formula, symmetry, case, theory, remark, density of electronic states g(E) within roughly 0.2 eV on either side of the Fermi level [states/eV per atom]
Ag5CoSn2, Pmm2, -, r2SCAN+rVV10, -, 0.501
GeTiN2, R-3m, external pressure of 15 GPa, PBEsol, doubtful, 0.208